Within HSE06 hybrid DFT, CoSc6O12 (R-3) is found to have a magnetization M of 0.16 μB/atom.
Within rev-vdW-DF2+SOC, Ni2PtMnN (P4/mmm) is found to have a magnetization M of 0.00 μB/atom.
Within PBEsol+SOC, CoBaSO (P2_1/m) is found to have a magnetization M of 0.00 μB/atom.
Within r2SCAN meta-GGA, MnP2 (P6/mmm) (remark: not the ground state) is found to have a magnetization M of 0.00 μB/atom.
ErPdSb (F-43m) was studied in vdW-DF-cx+U, where its magnetization M equals 1.00 μB/atom.
Within r2SCAN meta-GGA, Ru3CoMo4W2 (Amm2) is found to have a magnetization M of 0.28 μB/atom.
AgTi (Pm-3m) was studied in optB86b-vdW, where its magnetization M equals 0.49 μB/atom.
Within DFT (PBEsol), Mn2FeSi (F-43m) (on the lattice of Mn2FeGe) (remark: doubtful) is found to have a magnetization M of 0.50 μB/atom.